## Ca2 Ir1 La1 Sr1 (P4/mmm, #123)
MS-B86bl results
formation enthalpy: -0.22 eV/atom

## Ag8 Cu1 Ni1 (Cmmm, #65)
EAM (force field) results
lowest zone-centre optic mode frequency (negative when imaginary): 69.58 cm^-1

## Cr5 N2 Ni1 Pt2 (I4/mmm, #139)
PBEsol results
remark: doubtful
Hill-averaged Poisson ratio: 0.263
longitudinal sound speed in the polycrystalline material: 6.162 km s⁻¹
v_t (polycrystal): 3.493 km s⁻¹
Debye temperature from elastic constants: 519.4 K

## Cl5 Cs2 S1 Ta1 (I4mm, #107)
HSE06 results
calculated minimum direct band gap: 3.506 eV